Calculated properties

Formula	Symmetry	System	Functional	Energy of formation [eV]
orthorhombic F4MnNi	Cmmm	neutral F interstitial (F_i), 24-atom supercell, elemental reference states	DFT (PBEsol)	-1.00
monoclinic HfSi4Ti	P2/c	neutral Ti vacancy (V_Ti), 24-atom supercell, elemental reference states	SevenNet-l3i5 (machine-learned potential)	3.60